Simulation summary

A surface Hf atom (bonded to 6 O, and to N of the adsorbate; 1.8 Å below the adsorbate-free surface's top heavy atom; one of 2 alike) beside the adsorbed product of the step O-Hf(NMe2)3* + H2O → O-Hf(NMe2)2(OH)* + HNMe2 (earlier: Hf(NMe2)4 binds at O-H and loses NMe2 as HNMe2) on hydroxylated monoclinic HfO$_2$($\bar{1}$11) surface (2.3 terminal OH/nm², 2.3 bridging OH/nm²) (surface coverage 0.76 nm⁻²) was studied in r2SCAN+rVV10 (remark: the product may have lower forms), where its shortest bond length Hf-O equals 2.08 Å, its longest bond length Hf-O equals 2.28 Å and its bond length Hf-N (to the adsorbate) equals 2.37 Å.